DFT results

[PBEsol] BaAu3Si (space group P21/m): lattice parameter a = 4.600 Å, unit-cell parameter b = 9.141 Å, lattice parameter c = 5.221 Å
[HSE06] Ge₂Si (space group P2/m): lattice parameter a = 6.841 Å, unit-cell parameter b = 3.956 Å, lattice parameter c = 9.681 Å, D_calc = 4.395 g/cm3, mean NN distance = 2.392 Å, β (conventional cell) = 90.04 deg
[PBEsol] UFe₂B₆ (space group Immm), Ni incorporated on the Fe sublattice, Ni doping level: 16.7%: lattice parameter a = 3.089 Å, unit-cell parameter b = 6.046 Å, lattice parameter c = 8.175 Å, average nearest-neighbor distance at the 10-coordinate dopant site = 2.148 Å, volume change per atom = 0.328 %
[r²SCAN] MgCd₆Se₃Te₄ (space group R3m), In incorporated on the Cd sublattice (site 5 of 6), 1/18 substitution: lattice parameter a = 4.519 Å, lattice parameter c = 76.97 Å, average nearest-neighbor distance at the 4-coordinate dopant site = 2.806 Å, volume change per atom = 0.802 %